InGaZnO4 (amorphous, low density, 5.53 g/cm³), O atom (bonded to 1 In, 1 Ga and 2 Zn; 2.93 Å from the defect) at interstitial H (charge -1; as a hydroxyl; nearest metals Ga at 2.4 Å, Zn at 2.5 Å, In at 3.1 Å, Ga at 3.4 Å and Zn at 3.6 Å) by r²SCAN (remark: such values missed their lab check; a learned potential made the glass; metals trap two of the electrons, and in HSE06 such forms are almost never as stable as charge +1; includes a lasting rearrangement of the glass) -> NQCC C_Q for ¹⁷O -2.36 MHz, electric field gradient asymmetry parameter 0.87